Computed values

MnFeO2(OH)2 in Cc (element: Mn) was studied in PBEsol+U+V, where its average Hubbard interaction ⟨U⟩ by the linear-response (LR) method equals 7.02 eV, its linear-response inter-site V averaged over the ligands equals 0.98 eV and its d-projected weight at the valence-band maximum (VBM) within PBEsol+U+V equals 24 %. Within PBEsol+U+V, AgFe3O6 in C2/m (element: Fe) is found to have an average Hubbard interaction ⟨U⟩ by the linear-response (LR) method of 6.50 eV, a linear-response inter-site V averaged over the ligands of 1.07 eV and a d-projected weight at the valence-band maximum (VBM) within PBEsol+U+V of 17 %.